First-principles data

Calculations on the (011) surface of BaPd2Si [Pnma] with DFT-r2SCAN yield a surface energy of 0.88 J/m2.